Simulation summary

Calculations on the reaction O-H* + SiH2(NMe2)2 → O-SiH2(NMe2)* + HNMe2 (first ligand exchange) on (101)-oriented alpha-cristobalite SiO2 with a silanol number of 4.9 OH/nm2 (all single silanols) (lateral cell size 1.63 nm²) with RPBE//r²SCAN+rVV10 (remark: r2SCAN+rVV10 missed its lab check on barriers; other bonds change too; the saddle may be that of another motion) yield an energy barrier, largest rise from a minimum to a saddle point of 0.55 eV, a ΔE‡ relative to separated reactants of 0.61 eV, a reverse barrier, largest rise from a minimum to a saddle of 1.33 eV and an overall barrier height including desorption, max(Ej − Ei) over all states i and later states j of 0.61 eV. Calculations on the etch step CF4(g) → CF3 (on 1 O) + F (on 1 Sn) (CF4 breaking its C-F bond) on bare SnO2 rutile (110) (1.29 nm² slab model) with rev-vdW-DF2//r²SCAN+rVV10 (remark: not checked against measurements; sensitive to the slab's thickness) yield a reaction barrier measured from the adsorbed initial state of 1.79 eV, an E(TS) − E(separated reactants) of 1.47 eV, a ΔE‡_rev of 3.17 eV and a largest energy rise from any state to a later one on the reaction profile (overall barrier) of 1.79 eV.